Calculated properties

With r2SCAN, we obtain for Bi3Mg2Nb3O14 in R-3m a nearest-neighbour Mg–O distance of 1.95 angstrom, a nearest-neighbour Nb–O distance of 1.96 angstrom and a nearest-neighbour Bi–O distance of 2.36 angstrom.
With r2SCAN+rVV10, we obtain for KInZrBr6 in P-31c a nearest-neighbour Zr–Br distance of 2.63 angstrom, a nearest-neighbour In–Br distance of 3.20 angstrom and a nearest-neighbour K–Br distance of 3.24 angstrom.
With r2SCAN, we obtain for GaHfZn2Zr in Amm2 a nearest-neighbour Zn–Zn distance of 2.48 angstrom, a nearest-neighbour Zn–Ga distance of 2.61 angstrom, a nearest-neighbour Hf–Zn distance of 2.84 angstrom and a nearest-neighbour Zr–Zn distance of 2.85 angstrom.
With r2SCAN, we obtain for Ni6PdPt5 in Immm a nearest-neighbour Ni–Pt distance of 2.61 angstrom and a nearest-neighbour Ni–Pd distance of 2.62 angstrom.
Calculations on AgFePt6 in P4/mmm with r2SCAN yield a nearest-neighbour Fe–Pt distance of 2.72 angstrom, a nearest-neighbour Pt–Pt distance of 2.72 angstrom and a nearest-neighbour Pt–Ag distance of 2.78 angstrom.
With r2SCAN, we obtain for LaPd2ScSn2 in P-3m1 a nearest-neighbour Pd–Sn distance of 2.68 angstrom, a nearest-neighbour Sc–Pd distance of 2.96 angstrom and a nearest-neighbour La–Sn distance of 3.38 angstrom.
Calculations on CuPu2Si2 in C2/m with r2SCAN yield a nearest-neighbour Cu–Si distance of 2.43 angstrom and a nearest-neighbour Pu–Si distance of 2.96 angstrom.
With r2SCAN+U, we obtain for Co3O20P6 in C222_1 a nearest-neighbour P–O distance of 1.49 angstrom and a nearest-neighbour Co–O distance of 1.83 angstrom.
Calculations on AgBiMg2 in P4/mmm with r2SCAN yield a nearest-neighbour Mg–Ag distance of 2.87 angstrom and a nearest-neighbour Mg–Bi distance of 3.31 angstrom.
With r2SCAN, we obtain for Hf2MgTi in P4/mmm a nearest-neighbour Hf–Ti distance of 2.98 angstrom and a nearest-neighbour Mg–Mg distance of 3.01 angstrom.
With r2SCAN, we obtain for Al2Co in Fd-3m a nearest-neighbour Co–Al distance of 2.40 angstrom.
Calculations on Ga4Pd3RhY2 in P-4m2 with r2SCAN yield a nearest-neighbour Pd–Ga distance of 2.44 angstrom, a nearest-neighbour Rh–Ga distance of 2.48 angstrom and a nearest-neighbour Y–Pd distance of 3.19 angstrom.
With r2SCAN, we obtain for TlIn2F4 in P1 a nearest-neighbour In–F distance of 2.09 angstrom and a nearest-neighbour Tl–F distance of 2.57 angstrom.
With r2SCAN+rVV10, we obtain for C17H11BCl2F2N2O2 in P-1 a nearest-neighbour C–H distance of 1.08 angstrom, a nearest-neighbour C–O distance of 1.21 angstrom, a nearest-neighbour C–N distance of 1.34 angstrom, a nearest-neighbour B–F distance of 1.37 angstrom, a nearest-neighbour C–C distance of 1.38 angstrom and a nearest-neighbour C–Cl distance of 1.69 angstrom.
Calculations on Rb10Te4Se in I4/m with r2SCAN+rVV10 yield a nearest-neighbour Rb–Se distance of 3.51 angstrom and a nearest-neighbour Rb–Te distance of 3.64 angstrom.
Calculations on Fe4InZr in F-43m with r2SCAN yield a nearest-neighbour Fe–Fe distance of 2.47 angstrom, a nearest-neighbour Zr–Fe distance of 2.93 angstrom and a nearest-neighbour Fe–In distance of 2.94 angstrom.
With r2SCAN, we obtain for NbTi in P2_1/m a nearest-neighbour Ti–Nb distance of 2.78 angstrom and a nearest-neighbour Nb–Nb distance of 2.80 angstrom.
With r2SCAN+rVV10, we obtain for ClCoS in Pmmn a nearest-neighbour Co–S distance of 2.21 angstrom and a nearest-neighbour Co–Cl distance of 2.27 angstrom.
Calculations on Ge8Yb3 in P-1 with r2SCAN yield a nearest-neighbour Ge–Ge distance of 2.47 angstrom and a nearest-neighbour Yb–Ge distance of 2.88 angstrom.
With r2SCAN+rVV10, we obtain for Ag2Br6IRb in P1 a nearest-neighbour Ag–Br distance of 2.61 angstrom, a nearest-neighbour I–Br distance of 2.63 angstrom and a nearest-neighbour Rb–Br distance of 3.35 angstrom.
With r2SCAN, we obtain for BiMg2S in R-3m a nearest-neighbour Mg–S distance of 2.64 angstrom and a nearest-neighbour Mg–Bi distance of 3.03 angstrom.
Calculations on BaGa3Pt5 in Cmcm with r2SCAN yield a nearest-neighbour Pt–Ga distance of 2.41 angstrom and a nearest-neighbour Ba–Ga distance of 3.44 angstrom.
With r2SCAN, we obtain for AlGe6Y2 in C2/m a nearest-neighbour Ge–Ge distance of 2.48 angstrom, a nearest-neighbour Al–Ge distance of 2.49 angstrom and a nearest-neighbour Y–Ge distance of 3.06 angstrom.
With r2SCAN, we obtain for Dy2Li3Se6Sm in C2/m a nearest-neighbour Li–Se distance of 2.81 angstrom, a nearest-neighbour Dy–Se distance of 2.86 angstrom and a nearest-neighbour Sm–Se distance of 2.90 angstrom.